DFT results

Q: What does r²SCAN give for NaAgZn2F6 [Fm-3m]?
A: The cell volume per atom is 13 Å³/atom.

Task: estimate the r²SCAN+rVV10 result for PtLi₂Ge [F-43m].
Answer: mass density 8.75 g/cm³, ΔE vs. competing phases -35 meV atom⁻¹, E_coh 4.00 eV atom⁻¹ and Fermi-level density of states 0.32 per eV per atom